Computed values

Compound; Space group; Case; Method; Remark; Result
hydroxylated monoclinic HfO2(-111), with 2.3 terminal OH and 2.3 bridging OH per nm²; -; "F atom (bonded to Mo; F-Mo 1.86 Å) of intact adsorbed MoF6, coverage 0.76 per nm²"; PBEsol ΔSCF on r2SCAN+rVV10 geometries; "its lab check passed, but had no case like this; partly dissociated, with a bond stretched by over 18%"; BE(F 1s) relative to E_vac of the surface prior to adsorption (single-line experimental calibration) 689.68 eV
elementary step SiF(CH3)3* + * → Si(CH3)3* + F* on Ir(111); -; -; rev-vdW-DF2; -; "d(Si–F) at the transition state for the bond being cleaved 1.91 Å; transition-state imaginary-mode wavenumber with immobile slab atoms, sign dropped 98 1/cm; transition-state net Bader charge of the adsorbate -0.09 e; ΔZPE‡ (forward) 0.00 eV"
4H-carborundum; P63mc, #186; substitutional phosphorus impurity at the carbon site paired with a substitutional fluorine impurity at the carbon site (PC–FC), 4H polytype, charge 0, on the C site with 4 Si at 1.89 Å, atom: F with 1 Si at 1.60 Å, part of the defect; HSE06 ΔSCF on r2SCAN geometries; such values missed their lab check, which had only other elements; F 1s core-level binding energy shift relative to substitutional F on the C site in charge state +1 -1.48 eV
a-InGaZnO4 obtained at a quenching rate of 270 K ps⁻¹; -; "Zn atom (with a share of the trapped electrons; neighbours O at 1.84 and 1.98 Å; nearest metal Ga at 2.45 Å; 1.33 Å from the defect) at an O vacancy (charge 0; the missing O was bonded to 1 In, 1 Ga and 1 Zn; nearest metals Zn at 1.3 Å, Ga at 2.0 Å, In at 2.4 Å, Ga at 3.2 Å and Ga at 3.5 Å)"; r2SCAN; a learned potential made the glass; change in atomic-sphere s occupancy Δn_s (same atom, with the defect minus without) 0.07
the reaction CoCp(CO)2(g) + 4 SiH3Cl(g) → CoSi2(s) + 2 SiCl2(g) + 5/2 C2H2(g) + 2 CO(g) + 6 H2(g); -; -; RPBE//rev-vdW-DF2; this method missed its lab check, putting depositions too far uphill; "electronic energy change of the reaction, ΔE 7.63 eV; reaction Gibbs energy at 200 °C with all gaseous species at partial pressures of 1 bar 2.24 eV; reaction Gibbs energy at 300 °C with all gaseous species at partial pressures of 1 bar 1.25 eV; reaction Gibbs energy at 400 °C with all gaseous species at partial pressures of 1 bar 0.25 eV"
reaction Ti(N(CH3)2)(NH2)* → Ti(HN(CH3)2)(NH)* on N/Ti-terminated TiN(100); -; -; rev-vdW-DF2; -; "d(N–H) at the transition state for the bond being cleaved 1.36 Å; TS N···H distance (bond formation) 1.37 Å; transition-state imaginary-mode wavenumber with immobile slab atoms, sign dropped 1523 1/cm; transition-state net Bader charge of the adsorbate 0.09 e; ΔZPE‡ (forward) -0.15 eV"
bare Cu(100); -; ordered monolayer of the alkyne C6H10 (R-C≡CH → RCC* + ½ H2, R = butyl), 3.94 molecules per nm², 1 per cell; r2SCAN+rVV10 on rev-vdW-DF2 geometries; not checked against measurements; "ΔE_rxn per molecule (vs uncoated surface + gas, negative if favourable) -1.69 eV; work function Φ of the uncoated substrate 4.69 eV"
a-SiO2 functionalized with OH at 4.1 groups/nm²; -; adsorbed product of the step O-H* + (O)2SiHCl* → (O)3SiH* + HCl (earlier: SiHCl3 binds at O-H and loses Cl as HCl, then the grafted group loses Cl as HCl to another O-H), 0.69 nm⁻² coverage; r2SCAN on r2SCAN+rVV10 geometries; "one small patch, and a learned potential made the glass; the surface is metastable, as it has a lower form; the product may have lower forms"; change in vacuum level on adsorption (after minus before) 0.07 eV
gas-phase ion-pair formation e⁻ + Zr(NMe2)(OH)2 → Zr(NMe2)(OH)⁺ + OH⁻ + e⁻; -; -; B2GP-PLYP-D3(BJ)//ωB97X-D3(BJ); not checked against measurements; E_th (thermochemical, 0 K) 9.61 eV
diamond cubic elemental silicon; Fd-3m, #227; substitutional carbon paired with substitutional gold (CSi–AuSi), net charge 0, electron spin 1/2, roughly Cs local symmetry; PBEsol on HSE06 geometries; -; "net spin magnetization summed over all Au sites 0.15 electrons; net spin magnetization summed over all C sites 0.02 electrons; net spin magnetization summed over all Si sites 0.83 electrons"
gaseous HfCp(OH)3; -; name: (cyclopentadienyl)trihydroxohafnium; PBE0-D3(BJ)//ωB97X-D3(BJ); not checked against measurements; "vertical ionisation energy (VIE) 8.91 eV; adiabatic ionization energy 8.19 eV"
CH3C(O)2CHC(CH3)O* dissociation into CH3C(CH)O* and CH3C(O)O* on Ru(0001); -; -; RPBE//rev-vdW-DF2; -; forward barrier E_a,fwd, referenced to the adsorbed reactant 0.08 eV
Mo(110)/bcc-Ta(110) (coincidence interface, interfacial solute: S); -; 1 solute per 0.63 nm², 9:8 surface unit cell match, twist angle 19.5°, Ta strain 1.1% and 1.1%; r2SCAN; "not checked against measurements; an idealized interface, with no sites tried inside the Ta; an atom of the conductor has entered the other material"; ΔE_seg^s, bulk Mo substitutional site → Mo fracture surface (negative if segregation is favored) -5.72 eV
polar Pca2₁ HfO2 containing Al on 6.25% of cation sites together with compensating O-site vacancies on 1.56% of O sites; -; coherent with the (111) plane of the polar phase at +2% biaxial strain, in its own most stable orientation, one SQS supercell (Hf30Al2O63); r2SCAN+rVV10; not checked against measurements; "shortest lattice parameter of the pseudocubic cell 5.043 Å; length of the middle pseudocubic axis 5.051 Å; maximum pseudocubic lattice parameter 5.256 Å"
Sc-doped wurtzite AlN with Sc on 25% of cation sites; -; (0001) film, in-plane biaxial strain 0%, a single quasi-random Al36Sc12N48 configuration; r2SCAN+rVV10; not checked against measurements; longitudinal bulk acoustic wave velocity along the c axis, open circuit 9.38 km s⁻¹
pentatitanium trisilicide; P63/mcm, #193; substitutional gold impurity at the titanium site (AuTi), energetically preferred site among the inequivalent ones; RPBE on r2SCAN geometries; not checked against measurements; Au impurity formation energy, referenced to bulk Au and bulk Ti 1.27 eV